Computed values

ωB97M-V/SMD//B3LYP-D4 with no outer waters predicts that [Ti(C2O4)2(OH)(H2O)]− in water (distorted octahedral, singlet, ligand bound by 4 carboxyl O; ligand, in any protonation state: oxalate) has an intrinsic atomic orbital (IAO) charge of the Ti atom of 1.52 e, a mean intrinsic atomic orbital charge per oxalate ligand of -1.24 e, a hydroxide ligand IAO charge of -0.26 e, an IAO charge on the water ligand of 0.22 e and a most positive H atomic charge (IAO) of 0.450 e.